r2SCAN gives La3AlO6(110) (Cmc2_1) (remark: on (110), with the saddle 1.09 eV below the gas) an E_a(H2O(g) dissociative adsorption, this run's XC functional) of 0.00 eV.
the study of a molecule's splitting in DFT (r²SCAN, on a path from the gas that only a learned potential relaxed) predicts that rhombohedral PbNb2O6(11-20) (R3m) (remark: on (11−20)) has an E_a(H2O(g) dissociative adsorption, this run's XC functional) of 0.00 eV.
the study of a molecule's splitting in DFT (r²SCAN, on a path from the gas that only a learned potential relaxed) predicts that MgVO3(111) (Cmcm) (remark: on (111)) has an E_a(H2O(g) dissociative adsorption, this run's XC functional) of 0.00 eV.